CaGeS₂O₈ (R3̄m) / HSE12s / theoretical Eg 5.17 eV
NbNi₂CoAl₂ (Pmma) / HSE / theoretical Eg 0.00 eV
Hf₃Te₂ (I4/mmm), (001) biaxial strain, ε∥ = +2.4%, ε⊥ = 0 / rVV10 / theoretical Eg 0.00 eV
Fe7Ru (Fm-3m) / HSE12s / theoretical Eg 0.00 eV
C₁₄H₄Se₁₂ (P1̄) / r2SCAN+rVV10 / theoretical Eg 0.94 eV
Cs₂FeF₅ (P4/mmm) / PBEsol+DMFT / theoretical Eg 5.63 eV
niobium pentoxide (Nb₂O₅) (Pnma) / AM05 / theoretical Eg 2.77 eV; vs observed: Nb2O5 (amorphous): band gap = 3.4 eV
BaPbSn₂O₆ (Pmm2), -4.5% (010) biaxial strain / TPSS / theoretical Eg 2.01 eV
36H-SiC (P3m1), -2.25% biaxial strain in the (0001) plane, other dimensions held / SG4 / theoretical Eg 1.53 eV; vs observed: unstrained SiC (α, P63mc): band gap = 3.02 eV (indirect)
La₂InTe (Pmmm) / HSE / theoretical Eg 0.00 eV
Pb₄Rh₂Au₂CN (I4/mmm) / r²SCAN / theoretical Eg 0.00 eV
Mg₃S₂Te (P6₃mc) / MGGAC / theoretical Eg 2.81 eV